Formula; Case; Theory; Remark; Result
near-interface O vacancy in SiO2/4H-SiC(11-20); 4.0 Å into the amorphous SiO2 from interface 2, at a site bonded to 2 Si; HSE06; "one site in one model; a metastable level; not converged with the cell's size; this method missed its lab check"; "Fermi level above the amorphous SiO2 VBM at which charge states +1 and 0 have equal formation energy 2.55 eV; E_C − E_t (+1/0, a-SiO2) 4.92 eV"
oxygen vacancy near the SiO2/Si(001) interface; 0.2 Å into the Si from interface 2, at a site bonded to 2 Si; HSE06; "one site in one model; one charge is only metastable; this method missed its lab check"; "Fermi level above the amorphous SiO2 VBM at which charge states +2 and 0 have equal formation energy 3.23 eV; E_C − E_t (+2/0, a-SiO2) 4.25 eV; (+1/0) charge transition level above the Si VBM -1.12 eV; thermodynamic transition level (+1/0), energy below the conduction band minimum of Si 2.24 eV; Fermi level above the amorphous SiO2 VBM at which charge states +1 and 0 have equal formation energy 2.74 eV; E_C − E_t (+1/0, a-SiO2) 4.73 eV"
near-interfacial V_O in an amorphous Al2O3/SiO2 bilayer, both layers amorphous; 3.1 Å into the amorphous SiO2 from interface 1, at a site bonded to 2 Si; HSE06; "one site in one model; a metastable level; includes a wider rearrangement of the stack; this method missed its lab check"; "Fermi level above the amorphous SiO2 VBM at which charge states +1 and 0 have equal formation energy 1.73 eV; E_C − E_t (+1/0, a-SiO2) 5.75 eV"
O vacancy near the interface of monoclinic HfO2(001) on amorphous SiO2; 2.6 Å into the monoclinic HfO2 from interface 2, at a site bonded to 4 Hf; HSE06; "one site in one model; this method missed its lab check"; "Fermi level above the amorphous SiO2 VBM at which charge states +1 and 0 have equal formation energy 4.63 eV; E_C − E_t (+1/0, a-SiO2) 2.84 eV"
N vacancy near the SiO2/polar-GaN interfaces; 1.3 Å into the GaN from interface 1, the Ga face, (0001), of GaN against SiO2, at a site bonded to 4 Ga; HSE06; "one site in one model; a metastable level; the defect moves or rebonds away from this site; includes a wider rearrangement of the stack; not converged with the cell's size; this method missed its lab check"; "Fermi level above the amorphous SiO2 VBM at which charge states +2 and +1 have equal formation energy 2.57 eV; E_C − E_t (+2/+1, a-SiO2) 4.90 eV"
H_i near the SiO2/Si0.75Ge0.25(110) interface, Si0.75Ge0.25 coherently strained to Si; 5.2 Å into the amorphous SiO2 from interface 2, bonded to 1 O at charge +1, bonded to 1 Si at charge -1; HSE06; "one site in one model; one charge is only metastable; its depth differs with its charge; this method missed its lab check"; "Fermi level above the amorphous SiO2 VBM at which charge states +1 and -1 have equal formation energy 4.88 eV; E_C − E_t (+1/-1, a-SiO2) 2.59 eV"
oxygen vacancy (V_O) close to the interface between amorphous SiO2 and amorphous InGaZnO4 (model 2); 1.8 Å into the amorphous SiO2 from interface 2, at a site bonded to 1 In + 1 Si; HSE06; "one site in one model; one charge is only metastable; not converged with the cell's size; this method missed its lab check"; "Fermi level above the amorphous SiO2 VBM at which charge states +2 and 0 have equal formation energy 3.62 eV; E_C − E_t (+2/0, a-SiO2) 3.85 eV"